Simulation summary

## Cu4ZnCdO8 in F-43m
DFT-r2SCAN results
E_f: -0.86 eV atom⁻¹

## Pb3Sn2SSe4 in I4/mmm, tetragonal
DFT-HSE06 results
remark: doubtful: it includes the strain energy of another functional's geometry
E_f: -0.51 eV atom⁻¹

## BaSr4Au2O8 in I4/mmm, tetragonal
DFT-HSE06 results
E_f: -2.01 eV atom⁻¹

## Sc5As4S in Immm, orthorhombic
rMS-RPBEl results
remark: doubtful: it includes the strain energy of another functional's geometry
E_f: -1.52 eV atom⁻¹

## TaMo8 in I4/mmm
DFT-PBEsol results
E_f: -0.06 eV atom⁻¹

## Sc3ZnN in R-3c, rhombohedral
DFT-HSE06 results
remark: doubtful: it includes the strain energy of another functional's geometry
E_f: -1.09 eV atom⁻¹

## CaMgLa2 in P4mm
DFT-PBEsol results
E_f: -0.01 eV atom⁻¹

## In3GaAs2Sb2 in C2/m, monoclinic
DFT-r2SCAN results
remark: doubtful: it includes the strain energy of another functional's geometry
E_f: -0.05 eV atom⁻¹